Computed values

Compound  Space group  System  Method  Remark  Surface energy σ [J m⁻²]
orthorhombic VGdO3 (301) surface  -  -  DFT-r2SCAN  may be polar  1.55
NbHf2Ge2 (221) surface  P4/mbm, no. 127  -  DFT-r2SCAN  -  2.03
Ba3Ge2Se7  P21/c  (10-1) surface  r2SCAN+rVV10  -  0.53
In4Ra3O9 (10-14) surface  R-3m, no. 166  -  DFT-r2SCAN  -  1.04